DFT results

Ag₂TiO₃ (silver titanate) [C2/m] by HSE06 → calculated band gap 2.42 eV